DFT results

| compound | space group | theory | computed band gap [eV] |
|---|---|---|---|
| TiWS₂Se₂ | P3̄m1 | HISS | 0.00 |